DFT results

Formula & Space group & Case & Functional & Surface energy [J m-2] \\
\hline
tetragonal La2MgGa7(112) & P-4m2 & top layer 2 Ga, then La2MgGa3 & r2SCAN meta-GGA & 0.69 \\
monoclinic lanthanum(III) tungstate (La2W3O12) & C2/c & (010) surface plane, top layer 4 O, then 2 O & r2SCAN meta-GGA & 0.48 \\
hexagonal KZnBe3F9(11-20) & P-6c2 & top layer F, then a half-occupied layer of Be2F4, F, Be and 4 F & r2SCAN meta-GGA & 0.68 \\
tetragonal triiron boride(100) & I-4 & top layer Fe, then B & r2SCAN meta-GGA & 2.63 \\
tetragonal GdBi2O4I(001) & P4/mmm & top layer a half-occupied layer of I, then Bi & r2SCAN meta-GGA & 0.27 \\
rhombohedral Ca4MgSe5(10-17) & R-3m & top layer a half-occupied layer of Se, then Ca, Se, Ca, Se and Mg & r2SCAN+rVV10 & 0.71 \\
CaWO4 & I41/amd & (100) surface, ending in O over CaWO2 & r2SCAN meta-GGA & 0.42 \\
monoclinic InSbS4(001) & P2/m & top layer 2 S, then InSb & r2SCAN+rVV10 & 0.15 \\
orthorhombic thallium tetrathiophosphate (Tl3PS4) & Pnma & (011) surface plane, top layer S, then S & r2SCAN+rVV10 & 0.34 \\
rhombohedral GeAs2Se4(10-14) & R-3m & top layer Se, then As & r2SCAN+rVV10 & 0.33 \\
CsTmCdTe3 & Cmcm & (010) surface, ending in half a plane of Cs over 2 Te & r2SCAN+rVV10 & 0.29 \\
ZnP4O11 & P-1 & (010) surface, ending in half a plane of O over O, half a plane of O and P2O2 & r2SCAN meta-GGA & 0.55 \\
tetragonal MgV2O4(101) & I41/a & top layer a half-occupied layer of V, then Mg & r2SCAN+U & 1.80 \\
monoclinic Tl2HfSe3(001) & P21/m & top layer a half-occupied layer of Tl, then Se & r2SCAN+rVV10 & 0.25 \\
monoclinic In2Sn3S7(102) & P21/m & top layer S, then S and InSnS2 & r2SCAN meta-GGA & 0.20 \\
Hg4CdTe5 & P3m1 & (11-20) surface, ending in Hg4CdTe5 over Hg4CdTe5 & r2SCAN+rVV10 & 0.25 \\
rhombohedral STO (SrTiO3) & R-3c & (10-14) surface plane, top layer O, then SrTiO & r2SCAN meta-GGA & 1.25 \\
tetragonal La2IrGa10(001) & I4/mmm & top layer a half-occupied layer of Ga, then Ga & r2SCAN meta-GGA & 1.20 \\
MnCu4In & P63mc & (10-10) surface, ending in MnCuIn over 2 Cu & r2SCAN meta-GGA & 1.42 \\
InTi4N3 & P63/mmc & (0001) surface, ending in half a plane of In over Ti & r2SCAN meta-GGA & 1.78 \\
tetragonal ThBi2(100) & P4/nmm & top layer a half-occupied layer of ThBi2, then ThBi2 & r2SCAN+rVV10 & 1.14 \\
monoclinic La(SO4)Cl(11-2) & P21/c & top layer O, then O & r2SCAN meta-GGA & 0.39 \\
orthorhombic Fe2B7(100) & Pbam & top layer FeB3, then 2 B & r2SCAN meta-GGA & 3.45 \\
Yb3Pd2Ga9 & Immm & (100) surface, ending in Yb3Pd2Ga9 over Yb3Pd2Ga9 & r2SCAN meta-GGA & 1.17 \\